First-principles data

## non-crystalline HfO2 carrying 6.7 fluorine atoms per nm² of surface, surface Hf atom (bonded to 3 O and 3 F, and to O of the adsorbate; 2.7 Å below the adsorbate-free surface's top heavy atom) beside intact adsorbed CO2, adsorption density 0.84 nm⁻²
PBEsol ΔSCF on r²SCAN+rVV10 geometries results
remark: its lab check passed, but had no case like this; one small patch, and a learned potential made the glass; the surface is metastable, as it has a lower form; a bond of the surface opens; less sure for a transition metal in a compound
ΔBE(Hf 4f7/2) vs. the substrate peak: 0.81 eV